First-principles data

The (100) surface of tetragonal WO3 in P4/ncc (10.5 Å film) was studied in DFT (PBE) (remark: doubtful: it includes the strain energy of another functional's geometry), where its surface energy equals 0.80 J/m2.
Within r²SCAN+SOC, ordered SnW0.5Mo0.5S4 in Pmm2, orthorhombic is found to have a density of states within about 0.4 eV of the Fermi level of 0.321 states/eV per atom.